First-principles data

Q: What does DFT-r2SCAN give for scandium gallium aluminum nitride (ScGaAl$_{2}$N$_{4}$) in Pm?
A: The direction-averaged optical dielectric constant is 5.101 and the directionally averaged long-wavelength refractive index is 2.259.

Q: What does r2SCAN+D4 give for SrCaSCl$_{2}$ in P2/m?
A: The direction-averaged optical dielectric constant is 3.152 and the directionally averaged long-wavelength refractive index is 1.775.

Q: What does DFT-PBEsol give for CsCuCdS2 in Cmme?
A: The direction-averaged optical dielectric constant is 5.193 and the directionally averaged long-wavelength refractive index is 2.279.

Task: estimate the DFT-PBEsol result for Na2ScSbSe4 in P2/m (remark: doubtful).
Answer: direction-averaged optical dielectric constant 9.582 and directionally averaged long-wavelength refractive index 3.095

Q: What does DFT-PBEsol give for rubidium potassium copper phosphide (Rb$_{2}$KCu$_{3}$P$_{2}$) in R$\bar{3}$m?
A: The direction-averaged optical dielectric constant is 7.035 and the directionally averaged long-wavelength refractive index is 2.652.

Q: What does r2SCAN+D4 give for KRb5Br6 in Cm?
A: The direction-averaged optical dielectric constant is 2.430 and the directionally averaged long-wavelength refractive index is 1.559.

Q: What does DFT-PBEsol give for potassium zirconium oxide (KZrO$_{3}$) in C2/m?
A: The direction-averaged optical dielectric constant is 3.961 and the directionally averaged long-wavelength refractive index is 1.990.

Q: What does r2SCAN+D3(BJ) give for strontium yttrium copper selenide (SrYCuSe$_{3}$) in Cmcm?
A: The direction-averaged optical dielectric constant is 6.788 and the directionally averaged long-wavelength refractive index is 2.605.

Q: What does DFT-PBEsol give for francium cesium niobium oxide (FrCs$_{2}$NbO$_{4}$) in I$\bar{4}$2m?
A: The direction-averaged optical dielectric constant is 3.129, the directionally averaged long-wavelength refractive index is 1.769 and the n$_{e}$ − n$_{o}$ is -0.003.

Q: What does DFT-PBEsol give for lithium scandium palladium germanide (LiScPdGe) in F$\bar{4}$3m (remark: doubtful)?
A: The direction-averaged optical dielectric constant is 19.78 and the directionally averaged long-wavelength refractive index is 4.447.

Task: estimate the DFT-PBEsol result for KAg$_{3}$ZrSe$_{3}$S in R3m.
Answer: direction-averaged optical dielectric constant 5.611 and directionally averaged long-wavelength refractive index 2.369

Task: estimate the DFT-PBEsol result for Ca$_{4}$H$_{6}$BrCl in C2/m.
Answer: direction-averaged optical dielectric constant 5.079 and directionally averaged long-wavelength refractive index 2.254

Q: What does DFT-PBEsol give for cesium lead indium chloride (CsPbInCl$_{6}$) in P312?
A: The direction-averaged optical dielectric constant is 2.899 and the directionally averaged long-wavelength refractive index is 1.703.

Task: estimate the EV93 result for YSiO in R$\bar{3}$m (remark: doubtful).
Answer: direction-averaged optical dielectric constant 9.546 and directionally averaged long-wavelength refractive index 3.090

Q: What does DFT-PBEsol give for CsRbInBiI$_{6}$ in R3 (remark: doubtful)?
A: The direction-averaged optical dielectric constant is 8.028 and the directionally averaged long-wavelength refractive index is 2.833.

Q: What does DFT-PBEsol give for lithium niobium oxide (Li$_{3}$NbO$_{4}$) in Pmn2$_{1}$?
A: The direction-averaged optical dielectric constant is 3.271 and the directionally averaged long-wavelength refractive index is 1.809.

Task: estimate the DFT-PBEsol result for HgSb2S2Cl2 in C2/m (remark: doubtful).
Answer: direction-averaged optical dielectric constant 9.311 and directionally averaged long-wavelength refractive index 3.051

Q: What does DFT-PBEsol give for hafnium zirconium titanium oxide (HfZr$_{2}$TiO$_{8}$) in Imm2?
A: The direction-averaged optical dielectric constant is 5.650 and the directionally averaged long-wavelength refractive index is 2.377.

Q: What does DFT-PBEsol give for Al5As2P2Sb in Imm2 (remark: doubtful)?
A: The direction-averaged optical dielectric constant is 9.715 and the directionally averaged long-wavelength refractive index is 3.117.

Q: What does DFT-PBEsol give for Pb2ScBiO6 in R-3?
A: The direction-averaged optical dielectric constant is 6.822 and the directionally averaged long-wavelength refractive index is 2.612.

Q: What does AK13 give for gallium aluminum nitride (Ga$_{6}$AlN$_{7}$) in I$\bar{4}$m2?
A: The direction-averaged optical dielectric constant is 5.042 and the directionally averaged long-wavelength refractive index is 2.245.

Q: What does DFT-PBEsol give for Zn$_{12}$Si$_{5}$GeO$_{24}$ in P1?
A: The direction-averaged optical dielectric constant is 3.275 and the directionally averaged long-wavelength refractive index is 1.810.

Q: What does EV93 give for indium fluoride (In$_{2}$F$_{3}$) in C2/m?
A: The direction-averaged optical dielectric constant is 4.244 and the directionally averaged long-wavelength refractive index is 2.060.

Q: What does DFT-PBEsol give for scandium niobium oxide (ScNbO$_{4}$) in Cmmm?
A: The direction-averaged optical dielectric constant is 5.826 and the directionally averaged long-wavelength refractive index is 2.414.